Calculated properties

compound; space group; functional; result
Ga6Fe6Hf; C2/m; r2SCAN; magnetization M 1.04 μB per atom
TiPbTeO6; P312; HSE06; computed VBM–CBM gap 2.78 eV